DFT results

Task: estimate the r²SCAN result for NaRhSi in P4/nmm, No. 129.
Answer: mean surface energy of the equilibrium shape 0.59 J/m², share of the equilibrium shape on its main form of face 68 %, flatness of the equilibrium shape 4.2, elongation of the equilibrium shape 1, sphericity of the equilibrium shape 0.65 and formation energy of a 5 nm particle -0.478 eV per atom

Q: What does the study of adsorption in HSE06 (starting from r2SCAN's structures) give for the (010) surface plane of Cs2NiAs2 in Cmcm, No. 63 (slab: large)?
A: The adsorption energy of CO by HSE06 is -0.28 eV.